First-principles data

[r2SCAN+rVV10] Co2MnSn(110)/Zn2SnO4(010) [spinel (110)] stack (remark: this method failed a lab check: work of separation): W_sep = 2.15 J/m²
[r2SCAN+rVV10 with HSE06 band edges] SrCuAs(11-20) covered by ThSe2(001): valence band discontinuity ΔEv (positive if higher in ThSe2) = -1.04 eV, conduction band discontinuity ΔEc (positive if higher in ThSe2) = -0.52 eV
[r2SCAN with HSE06 band edges] TiPdGe/AlGaN2(000-1) stack (remark: this method failed its lab check): n-SBH = 1.59 eV, p-SBH = 2.59 eV
[r2SCAN+rVV10] Pd(001) on NbN(001) (rock salt structure): W_sep = 2.94 J/m², work of adhesion (capped at twice the metal surface energy) = 2.94 J/m², contact angle = 66 deg, interfacial distance = 1.99 angstrom
[r2SCAN+rVV10 with HSE06 band edges] YPd3(100) contact to RuSi(100) (remark: this method failed a lab check: a barrier's change between two metals on one substrate): n-SBH = 0.43 eV, p-SBH = 0.27 eV
[r2SCAN+rVV10 with HSE06 band edges] BaGeO3(001) covered by SnS2(0001): valence band discontinuity ΔEv (positive if higher in SnS2) = -0.36 eV, conduction band discontinuity ΔEc (positive if higher in SnS2) = -3.58 eV
[r2SCAN with HSE06's opening] amorphous SiO2/largely crystalline HfO2 with an oxide layer whose cations are 75% Gd and 25% Zr (remark: a learned potential made the glass; 4f levels left out): calculated band gap of the slab = 5.067 eV
[HSE06] Pt substituting for Co at the type-A CoSi2(111)/Si(111) interface, 1.95×10¹⁴ cm⁻² (remark: another sort of site lies lower; an idealized interface; the same calculation in r2SCAN failed its lab check): electron Schottky barrier height = 0.33 eV, Schottky barrier height for holes = 0.83 eV